Calculated properties

[PBEsol ΔSCF on r2SCAN+rVV10 geometries] Ru(0001), with a quarter layer of O in hcp hollows (2×2), Cl atom (in a molecule with no bond to the surface; bonded to 2 F) of intact adsorbed ClF3, coverage 0.99 per nm² (remark: its lab check passed, but had no case like this; partly dissociated, with a bond stretched by over 18%; at best metastable, as a reacted form is lower; a charge-transfer final state, so the main line may lie higher): core-level Cl 2p3/2 binding energy (from the Fermi level, calibrated to one measured line) = 200.89 eV
[r2SCAN ΔSCF on r2SCAN+rVV10 geometries] (101) surface of α-cristobalite SiO2 with a single-silanol density of 4.9 nm⁻², Cl atom (in Cl4Ta; bonded to Ta) of the adsorbed product of the step O-H* + TaCl5 → O-TaCl4* + HCl, coverage 0.61 per nm² (remark: its lab check passed, but had no case like this; the product may have lower forms): core-level Cl 2p3/2 binding energy (from the vacuum level of the adsorbate-free surface, calibrated to one measured line) = 205.39 eV
[r2SCAN ΔSCF on r2SCAN+rVV10 geometries] HfO2(-111) (monoclinic, hydroxylated, 2.3 terminal OH nm⁻² + 2.3 bridging OH nm⁻²), Cl atom (bonded to Hf of the surface) of reacted SOCl2 (split into ClOS (on Hf and O) and Cl (on Hf)), coverage 0.76 per nm² (remark: its lab check passed, but had no case like this; other products may be lower): core-level Cl 2p3/2 binding energy (from the vacuum level of the adsorbate-free surface, calibrated to one measured line) = 203.20 eV